Compound; Space group; Functional; Excess enthalpy over a mechanical mixture of Cm Rb2PdSSe and Cm K2PdSSe [meV/atom]
Pd4K5Rb3S4Se4; P1; DFT (r2SCAN); 4.491
K7RbPd4S4Se4; P1; DFT-PBEsol; 1.145